{"formula": "In2Ga2SSe3", "sg": "Pm", "xc": "HLE17", "direction-averaged hole mass mh (harmonic mean) [m0]": 0.398}
{"formula": "In2Al3P4Sb", "sg": "Cm", "xc": "GGA-PBEsol", "remark": "doubtful", "direction-averaged hole mass mh (harmonic mean) [m0]": 0.241}
{"formula": "SrCaNCl", "sg": "R-3m", "xc": "r2SCAN+D4", "direction-averaged hole mass mh (harmonic mean) [m0]": 2.699, "total-energy difference E − E_P63mc [meV per atom]": -4.93}
{"formula": "Sr2Ca2Sb2S", "sg": "I4/mmm", "xc": "r2SCAN-L", "direction-averaged hole mass mh (harmonic mean) [m0]": 0.428}
{"formula": "BaPbTe2", "sg": "R3m", "xc": "r²SCAN", "direction-averaged hole mass mh (harmonic mean) [m0]": 1.038}
{"formula": "Cd2GeSiAs2P2", "sg": "C2", "xc": "r²SCAN", "direction-averaged hole mass mh (harmonic mean) [m0]": 0.197, "highest Γ-point phonon frequency of the simulation cell [cm-1]": 449.4, "ΔE_mix vs. I-4 Cd2GeSiP4 and I-4 Cd2GeSiAs4 [meV per atom]": 6.017}
{"formula": "TiSi4C5", "sg": "P3m1", "xc": "GFN1-xTB (tight binding)", "direction-averaged hole mass mh (harmonic mean) [m0]": 1.236, "Voigt–Reuss–Hill shear modulus [GPa]": 98.19, "VRH-averaged elastic modulus E [GPa]": 251.7, "c11 [GPa]": 368.3, "c12 [GPa]": 128.9}
{"formula": "Rb2LiRhBr6", "sg": "P-3m1", "xc": "TASK", "remark": "doubtful", "direction-averaged hole mass mh (harmonic mean) [m0]": 2.861}
{"formula": "CuAgB2S4", "sg": "I-4", "xc": "LDA", "direction-averaged hole mass mh (harmonic mean) [m0]": 0.712, "ΔE_mix vs. I-42d CuBS2 and I-42d AgBS2 [meV per atom]": 28.98, "highest Γ-point phonon frequency of the simulation cell [cm-1]": 680.0}
{"formula": "BaMg2Pb3S6", "sg": "C2/m", "xc": "r²SCAN", "direction-averaged hole mass mh (harmonic mean) [m0]": 0.410}
{"formula": "CdSiF6", "sg": "R-3", "xc": "GGA-PBEsol", "remark": "doubtful", "direction-averaged hole mass mh (harmonic mean) [m0]": 2.781}
{"formula": "Ca4Sn2Te3Se3", "sg": "C2/m", "xc": "GGA-PBEsol", "remark": "doubtful: it relaxed to a cell whose proportions differ from the given one's by over 8%", "direction-averaged hole mass mh (harmonic mean) [m0]": 0.345, "Voigt–Reuss–Hill shear modulus [GPa]": 26.43, "VRH-averaged elastic modulus E [GPa]": 66.56, "highest Γ-point phonon frequency of the simulation cell [cm-1]": 235.6, "ΔE_mix vs. P-3m1 Ca2SnTe3 and P-3m1 Ca2SnSe3 [meV per atom]": 23.55, "ν (Hill average)": 0.259}
{"formula": "Li2SnPbBr6", "sg": "Pm", "xc": "r2SCAN+rVV10", "direction-averaged hole mass mh (harmonic mean) [m0]": 2.047, "ΔE_mix vs. P21/m LiSnBr3 and P21/m LiPbBr3 [meV per atom]": 0.262}
{"formula": "NaAlP2Se4S2", "sg": "P1", "xc": "r2SCAN+D3(BJ)", "direction-averaged hole mass mh (harmonic mean) [m0]": 1.048, "highest Γ-point phonon frequency of the simulation cell [cm-1]": 539.6, "ΔE_mix vs. C2 NaAlP2Se6 and C2 NaAlP2S6 [meV per atom]": 6.043}
{"formula": "Mg2CuGaSe4", "sg": "I-42m", "xc": "r²SCAN", "direction-averaged hole mass mh (harmonic mean) [m0]": 0.650}
{"formula": "Hf2SnS2Se4", "sg": "P3m1", "xc": "vdW-DF-cx", "direction-averaged hole mass mh (harmonic mean) [m0]": 0.268}
{"formula": "Ba2O8IBr3", "sg": "C2", "xc": "SOGGA", "direction-averaged hole mass mh (harmonic mean) [m0]": 1.636}
{"formula": "Zn2Sb2O7", "sg": "C2/m", "xc": "r²SCAN", "direction-averaged hole mass mh (harmonic mean) [m0]": 2.735, "highest Γ-point phonon frequency of the simulation cell [cm-1]": 930.0}
{"formula": "Ra3Sr3Te2O4", "sg": "P-1", "xc": "mBEEF", "remark": "doubtful", "direction-averaged hole mass mh (harmonic mean) [m0]": 0.836}
{"formula": "RbFeF6", "sg": "R-3m", "xc": "MGGAC", "direction-averaged hole mass mh (harmonic mean) [m0]": 5.111, "largest local spin magnetic moment μ_spin [μB]": 2.493}
{"formula": "MgHgZnSe3", "sg": "P3m1", "xc": "GGA-PBEsol", "remark": "doubtful: the gap is so narrow that the bands may be inverted", "direction-averaged hole mass mh (harmonic mean) [m0]": 0.110}
{"formula": "NaCd2InSe2S2", "sg": "Fmm2", "xc": "r²SCAN", "direction-averaged hole mass mh (harmonic mean) [m0]": 0.463, "highest Γ-point phonon frequency of the simulation cell [cm-1]": 303.1, "ΔE_mix vs. I-42m NaCd2InS4 and I-42m NaCd2InSe4 [meV per atom]": 3.031}
{"formula": "Tl3Cd2Cl7", "sg": "I4/mmm", "xc": "r2SCAN+rVV10", "remark": "doubtful", "direction-averaged hole mass mh (harmonic mean) [m0]": 1.711}
{"formula": "YBiOS2", "sg": "Ima2", "xc": "mBEEF", "direction-averaged hole mass mh (harmonic mean) [m0]": 0.659}